Calculated properties

Within rev-vdW-DF2, the TiSi(210) surface step from SiH₄* + Br* to SiH₃* + HBr* (reaction on the Si-terminated slab, bulk cell b < c < a) (remark: not checked against measurements) is found to have a ΔE_rxn (species adsorbed separately) of 1.20 eV.
Within r²SCAN+rVV10, the reaction OH* + BuSH → SBu* + H2O (BuSH = butanethiol) on hydroxylated monoclinic ZrO2(-111), with 4.5 bridging OH per nm² (1.33 nm² cell) (remark: not checked against measurements) is found to have a reaction energy to the adsorbed products, relative to the separated reactants of -1.27 eV, a ΔE_rxn (separated reactants → separated products) of -0.15 eV and a desorption energy of the gaseous by-product of 1.13 eV.
Within r²SCAN+rVV10, the reaction Cl* + H* → HCl (ligand's removal by adsorbed hydrogen; following HCl → Cl* + H*) on clean (110) surface of W (1.13 nm² cell) (remark: not checked against measurements) is found to have an overall reaction energy, products separated of 3.04 eV, a ΔE_r to the adsorbed product state, prior to desorption of 2.61 eV and a desorption energy of the gaseous product of 0.43 eV.
Within r²SCAN+rVV10//rev-vdW-DF2, *CHCCCH₂CHC → *CHCCCHCHC + *H over Rh(211) (remark: not checked against measurements; the slab's lower magnetic state isn't used) is found to have a ΔE_rxn (species adsorbed separately) of -0.18 eV.